DFT results

According to r2SCAN meta-GGA, Hf3Au2Ga4 (C2/m) has a volume of 17.6 Å³ per atom.
According to r2SCAN+U+rVV10, the cesium copper manganese chloride Cs2Cu2MnCl6 (#12) has a magnetic moment of 0.00 μB per atom.
At the r2SCAN meta-GGA level, the scandium rhodium germanide Sc4Rh7Ge6 (#229) shows an absorption of a small sphere in water (400 to 700 nm) of 11 μm²/μm³ and an absorption of a small sphere in water (700 to 1350 nm) of 3.1 μm²/μm³.
According to r2SCAN meta-GGA, Ti2MnRh2CuAl2 (#115) has a permittivity at 633 nm (ε1) of 13 and a permittivity at 633 nm (ε2) of 27.
According to r2SCAN meta-GGA, Sr3Pd4Ge4 (I-43m) has an electrons per atom (filled shells, Pd 4d) of 9.3, a band centre from the Fermi level (filled shells, Pd 4d) of -3.58 eV, an electrons per atom (filled shells, Ge 4s) of 1.6, a band centre from the Fermi level (filled shells, Ge 4s) of -8.75 eV, an electrons per atom (filled shells, Ge 4p) of 3.2 and a band centre from the Fermi level (filled shells, Ge 4p) of -2.70 eV.
At the r2SCAN meta-GGA level, Zr3Ru2Pd intermetallic (#123) shows a shear modulus of 56.5 GPa, a Young's modulus of 153 GPa, a Poisson ratio of 0.35, a density of 9.08 g/cm³, a hydrostatic bulk modulus of 173 GPa and a universal anisotropy index of 0.45.
At the r2SCAN meta-GGA level, the yttrium rhodium silicide Y3RhSi3 (#62) shows a nearest neighbours (Rh–Si) of 2.48 Å, a nearest neighbours (Si–Si) of 2.52 Å and a nearest neighbours (Y–Si) of 2.84 Å.
According to r2SCAN meta-GGA, the barium yttrium aluminum oxide Ba2YAlO5 (#14) has an electron density of states mass of 0.63 m_e, an effective density of conduction states at 300 K of 1.3e+19 per cm³, a distance to the next conduction band of 0.30 eV, a hole mass of 5.6 m_e, a hole density of states mass of 8.3 m_e and an effective density of valence states at 300 K of 6e+20 per cm³.
At the r2SCAN meta-GGA level, YHfAl intermetallic (#129) shows a formation energy of -0.27 eV per atom.
At the r2SCAN+U level, the bismuth iron platinum oxide BiFePtO6 (#163) shows a magnetic moment of 0.00 μB per atom.
At the r2SCAN+U level, BaPuO3 (Pm-3m) shows a nearest neighbours (Pu–O) of 2.21 Å and a nearest neighbours (Ba–O) of 3.12 Å.
According to r2SCAN+rVV10, LiTlTcBr6 (P-31c) has a nearest neighbours (Tc–Br) of 2.52 Å, a nearest neighbours (Li–Br) of 2.69 Å and a nearest neighbours (Tl–Br) of 3.21 Å.
At the r2SCAN meta-GGA level, the barium bismuth iridium oxide Ba2BiIr3O12 (#12) shows a sizes of spin moments (with spin-orbit coupling, Ir) of 0.54 μB.
According to r2SCAN meta-GGA, Fe4Au intermetallic (#87) has a formation energy of 0.04 eV per atom.
According to r2SCAN meta-GGA, the scandium indium oxide Sc3InO (#74) has a permittivity at 633 nm (ε1) of 0.44 and a permittivity at 633 nm (ε2) of 15.
According to HSE06 hybrid DFT, the zinc scandium chromium oxide ZnScCrO4 (#74) has a computed band gap of 4.63 eV.